## TaMoTeSe3, sheet
PET-OMAD-S (machine-learned potential) results
alloy formation energy referenced to the corresponding TaMoTe4 and TaMoSe4 sheets: -3.683 meV/atom